Simulation summary

Calculations on hole-type charge carriers in orthorhombic YTeO$_{3}$(NO$_{3}$) (space group Cmce, no. 64) with HSE06 + spin-orbit coupling yield a Seebeck coefficient at 900 K (doping 1e+18 per cm³) of 761 μV/K, a Seebeck coefficient at 900 K (doping 1e+19 per cm³) of 563 μV/K, a Seebeck coefficient at 900 K (doping 1e+20 per cm³) of 365 μV/K and a Seebeck coefficient at 900 K (doping 1e+21 per cm³) of 173 μV/K.
With DFT (r2SCAN), we obtain for chalcopyrite ZnSnN$_{2}$ (space group I-42d, no. 122) an electronic permittivity of 8.26, an ionic permittivity of 5.09, a refractive index of 2.87, a birefringence of 0.001, a reflectance below the gap of 0.234 and an electronic polarisability of 9.10 Å³ per formula unit.
Calculations on n-type carriers in orthorhombic Ba$_{2}$ZnZrS$_{5}$ (space group Cmc2$_{1}$, no. 36) with r2SCAN + spin-orbit coupling yield a highest power factor over relaxation time (300 K) of 7.1 ×10¹⁰ W/(m K² s), a highest power factor over relaxation time (600 K) of 15 ×10¹⁰ W/(m K² s) and a highest power factor over relaxation time (900 K) of 21 ×10¹⁰ W/(m K² s).
With r2SCAN + spin-orbit coupling, we obtain for hole-type charge carriers in monoclinic Bi$_{2}$O$_{3}$ (space group P2$_{1}$/c, no. 14) a Seebeck coefficient at 300 K (doping 1e+18 per cm³) of 629 μV/K, a Seebeck coefficient at 300 K (doping 1e+19 per cm³) of 432 μV/K, a Seebeck coefficient at 300 K (doping 1e+20 per cm³) of 238 μV/K and a Seebeck coefficient at 300 K (doping 1e+21 per cm³) of 65 μV/K.
Calculations on n-type carriers in orthorhombic Ba$_{6}$Mg$_{7}$F$_{26}$ (space group Immm, no. 71) with HSE06 + spin-orbit coupling yield a Seebeck coefficient at 900 K (doping 1e+18 per cm³) of -548 μV/K, a Seebeck coefficient at 900 K (doping 1e+19 per cm³) of -351 μV/K and a Seebeck coefficient at 900 K (doping 1e+20 per cm³) of -167 μV/K.
Calculations on hexagonal ZrMn$_{6}$Sn$_{6}$ (space group P6/mmm, no. 191) with DFT (r2SCAN) yield a vibrational free energy (50 K) of 26 meV/atom, a vibrational free energy (100 K) of 21 meV/atom, a vibrational free energy (200 K) of -1 meV/atom, a vibrational free energy (298 K) of -34 meV/atom, a vibrational free energy (600 K) of -180 meV/atom and a vibrational free energy (1000 K) of -433 meV/atom.
Calculations on trigonal NaLi$_{2}$AcBi$_{2}$ (space group P-3m1, no. 164) (at 300 kelvin) with r2SCAN+rVV10 yield a frequency below which heat is carried in 100 nm grains (50%) of 43 cm-1 and a frequency below which heat is carried in 100 nm grains (90%) of 74 cm-1.
Calculations on rhombohedral Bi$_{2}$TeI (space group R-3m, no. 166) with r2SCAN+rVV10 yield a calculated band gap of 0.15 eV.